Ag2In (Pnma); r2SCAN+D3(BJ)-ATM; DOS near EF (about ±0.4 eV): 0.273 states/eV per atom
Cr1 Ga2 Ir1 (Fm-3m, No. 225), Co_Ir defect, substituted fraction x = 1/8; GGA-PBEsol; DOS near EF (about ±0.4 eV): 0.643 states/eV per atom; spin polarization near the Fermi level: -26.83 %; total spin moment per cell: 23.39 μB; largest local spin magnetic moment μ_spin: 2.867 μB
Ba3CaGa3 (P63/mmc), neutral Ca vacancy, 42-atom cell; GGA-PBEsol; DOS near EF (about ±0.4 eV): 0.667 states/eV per atom
La1 Y14 Zr1 (P4/mmm, No. 123), Vac_Y^0 defect (site 5 of 5), 32-site supercell; GGA-PBEsol; DOS near EF (about ±0.4 eV): 1.528 states/eV per atom
Ti3C2Si (P63/mmc), Sn substituting for Si, 1 in 8; GGA-PBEsol; DOS near EF (about ±0.4 eV): 0.300 states/eV per atom
Cu1 Pd5 Se8 (I-4m2, No. 119), Cu_Pd^0 defect (6-fold site), 28-site supercell; GGA-PBEsol; DOS near EF (about ±0.4 eV): 0.525 states/eV per atom
Fe12 Pd3 Pt1 (Im-3m, No. 229); DFT-LDA; DOS near EF (about ±0.4 eV): 1.514 states/eV per atom; spin polarization near the Fermi level: -10.25 %; largest local spin magnetic moment μ_spin: 2.466 μB
Hf1 S3 Se1 Ti1 (Pm, No. 6); rev-vdW-DF2; DOS near EF (about ±0.4 eV): 0.193 states/eV per atom
Cu3 Sn1 (P63/mmc, No. 194); HSEsol; DOS near EF (about ±0.4 eV): 0.205 states/eV per atom
Ru5 Ta2 V1 (Pbam, No. 55); GGA-PBEsol; DOS near EF (about ±0.4 eV): 0.571 states/eV per atom
La2In (Pnma); HSE; DOS near EF (about ±0.4 eV): 0.873 states/eV per atom
Au7 Cu2 (P-31m, No. 162); GGA-PBEsol; DOS near EF (about ±0.4 eV): 0.268 states/eV per atom
CaAg6Al6 (C2/m); r²SCAN; DOS near EF (about ±0.4 eV): 0.269 states/eV per atom
CsCl-type CoSi, Mo_Co defect, substituted fraction x = 1/16; GGA-PBEsol; DOS near EF (about ±0.4 eV): 0.626 states/eV per atom; spin polarization near the Fermi level: -27.19 %; total spin moment per cell: 7.131 μB; largest local spin magnetic moment μ_spin: 0.781 μB
S4 Se4 Sn3 W1 (R3m, No. 160), Vac_S^0 defect (next to 3 Sn), 48-site supercell; GGA-PBEsol; DOS near EF (about ±0.4 eV): 0.288 states/eV per atom
Co5GaB2 (Immm); HSEsol (remark: doubtful: it relaxed to a cell whose proportions differ from the given one's by over 8%); DOS near EF (about ±0.4 eV): 0.208 states/eV per atom; spin polarization near the Fermi level: -12.88 %; largest local spin magnetic moment μ_spin: 2.101 μB